{"compound": "4H-SiC", "system": "(0001) plane strained biaxially by +1.6%", "method": "DFT-PBE", "lattice parameter a [Å]": 3.143, "unit-cell edge length c [Å]": 10.10, "crystallographic density Dx [g cm⁻³]": 3.082, "mean distance to the closest neighbouring atom [Å]": 1.905, "shortest Si–X distance (X in the first shell) [Å]": 1.902, "maximum first-shell bond length around silicon [Å]": 1.919, "expt.": "unstrained SiC (4-layer polytype, P63mc): density = 3.21 g/cm³ (ceramic, sintered, mixed 4H/6H, powder with 0.6 wt% O); unstrained SiC (4H, P63mc): a = 3.09, c = 10.08 Å (300 K)"}
{"compound": "VPtTe4", "space_group": "P2/m", "system": "(001) plane strained biaxially by +2.4%", "method": "MACE-MPA-0 (machine-learned potential)", "strain-induced change in total energy [meV atom⁻¹]": 4.595, "mean in-plane stress σ∥ (positive = tensile) [GPa]": 1.050}
{"compound": "RuTiCN", "space_group": "P63mc", "system": "at 6 GPa", "method": "DFT-PBEsol", "computed bandgap [eV]": 0.0}
{"compound": "CsCl-type TiRu", "method": "DFT (LDA)", "B0 [GPa]": 249}
{"compound": "Al4PAs2Sb", "space_group": "Pmm2", "system": "+0.8% uniaxial strain along [100]", "method": "rSCAN", "strain-induced change in total energy [meV atom⁻¹]": 0.522, "uniaxial tensile stress (negative in compression) [GPa]": 0.889}
{"compound": "LaIr3Si2", "space_group": "P6/mmm", "method": "DFT-PBE", "formation energy per atom [eV/atom]": -0.9}
{"compound": "ZrSnSi2O8", "space_group": "Immm", "system": "(001) plane strained biaxially by -4.5%", "method": "DFT-PBEsol", "computed minimum direct band gap [eV]": 3.346}
{"compound": "VTaSe4", "space_group": "P-6m2", "system": "-3% biaxial strain in the (0001) plane", "method": "DFT-r2SCAN", "magnetic moment per atom [μB per atom]": 0.2}
{"compound": "TaSiC2", "space_group": "P63mc", "system": "-2.25% axial strain along [1-100] at fixed cross-section", "method": "DFT-PBEsol", "average DOS within approximately ±0.2 eV of the Fermi level [states/eV per atom]": 0.367, "strain-induced change in total energy [meV atom⁻¹]": 7.707, "uniaxial tensile stress (negative in compression) [GPa]": -9.000}
{"compound": "ScGaN2", "space_group": "R-3m", "method": "PBE0", "computed minimum direct band gap [eV]": 3.171}
{"compound": "MoSeTe", "system": "sheet, +1.2% biaxial strain in its plane", "method": "HSE06@PBE", "EA [eV]": 3.6}
{"compound": "Al5InN6", "space_group": "P4/mmm", "method": "GW (G0W0 from PBE)", "computed bandgap [eV]": 3.5}
{"compound": "SnGe", "space_group": "Imm2", "method": "DFT-PBEsol", "volume [Å3/atom]": 29}
{"compound": "gamma-Si3N4", "space_group": "Fd-3m", "method": "GFN1-xTB (tight binding)", "harmonic average of the effective mass of holes over crystal directions [m_e]": 0.897}
{"compound": "sidorenkite (Na3MnCPO7)", "system": "[010] axis strained uniaxially by -1.6%", "method": "DFT-PBEsol", "magnetic moment per atom [μB per atom]": 0.4}
{"compound": "NbWTe3S", "system": "2D sheet, constrained to the NbWSe3S lattice", "method": "HSE03", "remark": "doubtful: this k-mesh is coarse for a metal", "electron work function [eV]": 4.9}